Calculated properties

Compound	System	Functional	Remark	Mean reaction energy (from zero up to this coverage) [eV]
hydroxylated monoclinic HfO2(-111), with 2.3 terminal OH and 2.3 bridging OH per nm², after replacing 3.1 OH per nm² by F	reaction OH(surface) + 1/2 F2(g) → F(surface) + 1/2 O2(g) + 1/2 H2(g), 1.31 nm² cell	RPBE//r2SCAN+rVV10	not checked against measurements	-0.89